At the WC level, CaGe₄O₉ [#5] (+1% (010) biaxial strain) (remark: doubtful: the differences between the cells may be largely numerical noise or rounding) shows an electron effective mass of 0.34 m_e.